DFT results

crystal, space group, system, theory, remark, conduction-band effective mass [m0]
rhombohedral ordered Sc0.5In0.5N, R-3m, -, r2SCAN+rVV10, -, 0.72
tetragonal Ge2ZrSnO6, P4/mmm, -, AM05, -, 0.29
ordered GeS1.5Se0.5, -, "two-dimensional crystal, constrained to the Sn2S3Se lattice", GLLB-SC, doubtful, 0.38
orthorhombic ScPb2NbO6, Amm2, "-1.5% equibiaxial strain in (001), other strain components zero", r2SCAN, doubtful, 1.01
trigonal Cd3SeTe2, P3m1, uniaxial strain ε = +1% along [1-100], PBE, doubtful: the gap is so narrow that the bands may be inverted, 0.04
orthorhombic ordered W0.75Mo0.25Te2, Pmm2, +1.5% (010) biaxial strain, PBE, doubtful, 1.02
rhombohedral SbTaC2, R3m, -, PBE+D3(BJ), -, 0.50
α-sodium carbonate, -, +4.5% (0001) biaxial strain, PBE, -, 0.60
tetragonal lead titanate, P4mm, -, PBEsol, doubtful, 0.81
tetragonal calcium titanate perovskite, -, -, r2SCAN, doubtful, 0.88
tetragonal CsAgPb2Br6, P4/mmm, -, PBEsol, -, 0.52
Y2BiAlO6, Fm-3m, -, PBE, -, 0.57